Simulation summary

| Formula | Case | Functional | Remark | Result |
|---|---|---|---|---|
| clean Co(0001) | ordered monolayer of the phosphonic acid C10H6F17O3P (R-PO(OH)2 → RPO3* + H2, R = 1H,1H,2H,2H-perfluorodecyl), 1-molecule cell, 3.17 molecules/nm² | r²SCAN+rVV10 on rev-vdW-DF2 geometries | this kind of calculation missed its lab check; such changes were mostly too negative | work function change upon coating -0.13 eV |
| uncoated AlN(10-10) substrate | ordered monolayer of the phosphonic acid C2H7O3P (R-PO(OH)2 → RPO3H* + H*, R = ethyl, H* on a surface anion), 1-molecule cell, 3.24 molecules/nm² | r²SCAN+rVV10 on rev-vdW-DF2 geometries | this kind of calculation missed its lab check; such changes were mostly too negative; protons moved, so the layer isn't quite the equation's product | Φ_coated − Φ_uncoated (step in E_vac at zero band bending) 0.80 eV |
| clean Rh(111) | ordered monolayer of the amine C4H11N (R-NH2 → RNH2*, R = butyl), 1-molecule cell, 5.36 molecules/nm² | rev-vdW-DF2 | this kind of calculation missed its lab check; such changes were mostly too negative | work function change upon coating -3.37 eV |
| clean Cu(100) | ordered monolayer of the alcohol C10H5F17O (R-OH → RO* + ½ H2, R = 1H,1H,2H,2H-perfluorodecyl), 1-molecule cell, 2.63 molecules/nm² | BEEF-vdW on rev-vdW-DF2 geometries | this kind of calculation missed its lab check; such changes were mostly too negative | work function change upon coating -0.13 eV |
| bare hexagonal La2O3(0001) | ordered monolayer of the alcohol C10H5F17O (R-OH → RO* + H*, R = 1H,1H,2H,2H-perfluorodecyl, H* on a surface anion), 2-molecule cell, 3.74 molecules/nm² | optB88-vdW on rev-vdW-DF2 geometries | this kind of calculation missed its lab check; such changes were mostly too negative; includes a rearrangement of the surface | Φ_coated − Φ_uncoated (step in E_vac at zero band bending) 0.60 eV |
| clean Ir(111) | ordered monolayer of the phosphonic acid C18H39O3P (R-PO(OH)2 → RPO3H* + ½ H2, R = octadecyl), 1-molecule cell, 3.93 molecules/nm² | r²SCAN+rVV10 on rev-vdW-DF2 geometries | this kind of calculation missed its lab check; such changes were mostly too negative | work function change upon coating -2.09 eV |
| clean Ni(111) | ordered monolayer of the alcohol C8H18O (R-OH → RO* + ½ H2, R = octyl), 1-molecule cell, 4.81 molecules/nm² | BEEF-vdW on rev-vdW-DF2 geometries | this kind of calculation missed its lab check; such changes were mostly too negative | work function change upon coating -1.99 eV |
| uncoated GaN(10-10) substrate | ordered monolayer of the sulfonic acid C8H18O3S (R-SO3H → RSO3* + H*, R = octyl, H* on a surface anion), 1-molecule cell, 3.04 molecules/nm² | rev-vdW-DF2 | this kind of calculation missed its lab check; such changes were mostly too negative | Φ_coated − Φ_uncoated (step in E_vac at zero band bending) -0.43 eV |
| uncoated RuO2(110) substrate | ordered monolayer of the thiol C12H26S (R-SH → RS* + H*, R = dodecyl, H* on a surface anion), 2-molecule cell, 3.4 molecules/nm² | optB88-vdW on rev-vdW-DF2 geometries | this kind of calculation missed its lab check; r2SCAN+rVV10's magnetism here may be an artefact; such changes were mostly too negative; noisy by about 0.05 eV; without spin, though the layer may be magnetic | work function change upon coating -0.88 eV |
| bare tetragonal SrTiO3(001), SrO-ended | ordered monolayer of the thiol C6H6S (R-SH → RS* + H*, R = phenyl, H* on a surface anion), 2-molecule cell, 2.2 molecules/nm² | optB88-vdW on rev-vdW-DF2 geometries | this kind of calculation missed its lab check; such changes were mostly too negative | Φ_coated − Φ_uncoated (step in E_vac at zero band bending) 2.32 eV |
| clean rutile SnO2(110) | ordered monolayer of the sulfonic acid C12H26O3S (R-SO3H → RSO3* + H*, R = dodecyl, H* on a surface anion), 1-molecule cell, 2.33 molecules/nm² | BEEF-vdW on rev-vdW-DF2 geometries | this kind of calculation missed its lab check; sensitive to the slab's thickness; such changes were mostly too negative | Φ_coated − Φ_uncoated (step in E_vac at zero band bending) -1.17 eV |
| clean rutile TiO2(110) | ordered monolayer of the sulfonic acid C6H6O3S (R-SO3H → RSO3* + H*, R = phenyl, H* on a surface anion), 1-molecule cell, 2.61 molecules/nm² | rev-vdW-DF2 | this kind of calculation missed its lab check; sensitive to the slab's thickness; such changes were mostly too negative | Φ_coated − Φ_uncoated (step in E_vac at zero band bending) -1.19 eV |